Simulation summary

Pd4In3Al (P4/mmm)
functional: r2SCAN
bulk modulus: 140 GPa

Tl3Ba2USe6 (C2/m, #12)
functional: r2SCAN+rVV10
electron mass (along a): 1.7 m_e
electron mass (along b): 40 m_e

Sr2CaPd2 (Immm, #71)
functional: r2SCAN
states at the Fermi level per eV per atom of its element (Sr 4d): 0.42
states at the Fermi level per eV per atom of its element (Ca 3d): 0.28
states at the Fermi level per eV per atom of its element (Pd 4d): 0.13

NaGdPo2 (R-3m)
functional: r2SCAN+rVV10
energy above hull: 0.0 meV/atom
cohesive energy: 3.85 eV/atom
density: 7.34 g/cm³
formation energy with spin-orbit coupling: -1.168 eV/atom

RbNiFeF6 (P312, #149)
functional: r2SCAN+U
electrons per atom (filled shells, Rb 4p): 6.0
band centre from the valence band top (filled shells, Rb 4p): -7.35 eV
electrons per atom (filled shells, Ni 3d): 8.1
band centre from the valence band top (filled shells, Ni 3d): -1.39 eV
electrons per atom (filled shells, Fe 3d): 5.5
band centre from the valence band top (filled shells, Fe 3d): -5.46 eV

Cs2YPaS4 (P2/m, #10)
functional: r2SCAN+rVV10
resistivity times mean free path along worst axis: 442 ×10⁻¹⁶ Ω m²

La6PSe5 (C2/m, #12)
functional: r2SCAN+rVV10
field gradient Vzz (P): 0.10 ×10²¹ V/m²
field gradient's asymmetry (P): 0.04

RbY(SO4)2 (P-3, #147)
functional: r2SCAN
electron density of states mass: 3.2 m_e
effective density of conduction states at 300 K: 1.5e+20 per cm³
distance to the next conduction band: 0.13 eV
hole mass: 10 m_e
hole density of states mass: 19 m_e
effective density of valence states at 300 K: 2.1e+21 per cm³